Computed values

| compound | space group | system | method | quadrupole coupling eQVzz/h of ⁶⁷Zn [MHz] | net spin on the atom (in its Voronoi cell) [electrons] |
|---|---|---|---|---|---|
| ZnGaInO$_4$ | P2/m, #10 | fluorine–lithium defect pair (FO–LiZn), Ga and Zn ordered in rows, charge +2, spin 1, on the O site with 3 In and 1 Zn at a mean 2.12 Å, about C1 symmetry, nucleus: Zn with 4 O at 1.93 to 1.99 Å, 2.55 Å from the atom with the most spin | PBEsol on HSE06 geometries | -5.68 | 0.028 |
| wurtzite ZnO | - | carbon substituting for oxygen (CO), charge -1, spin 1/2, about C1 symmetry, nucleus: Zn with 1 C at 1.96 Å and 3 O at 1.98 to 2.03 Å, 1.96 Å from the atom with the most spin | DD-PBE0 on HSE06 geometries | -16.4 | 0.066 |